formula	space group	case	method	remark	result
SiH₃(NiPr₂) precursor or reactant on an unpassivated monoclinic HfO₂(001) surface	-	coverage 0.95 per nm², intact	HSE06-D3//r²SCAN+rVV10	not checked against measurements; the surface is metastable, as it has a lower form; at best metastable, as a reacted form is lower in r2SCAN+rVV10; a bond of the surface opens	adsorption energy (negative if bound) -2.55 eV
quartz (silicon(IV) oxide)	No. 154	Hf–Li complex (Hf_Si–Liᵢ), charge 0, spin 1/2, about C2 symmetry, nucleus: O with 1 Si at 1.59 Å, 1 Li at 1.82 Å and 1 Hf at 2.04 Å, 2.04 Å from the atom with the most spin, mean of 2 alike	HSE06	this charge is never the stable one	¹⁷O principal hyperfine coupling constant (smallest in magnitude) -18.4 MHz; oxygen-17 hyperfine interaction tensor eigenvalue with the middle absolute value -19.6 MHz; oxygen-17 hyperfine interaction tensor eigenvalue farthest from zero -31.6 MHz; A_iso^core(¹⁷O) 2.33 MHz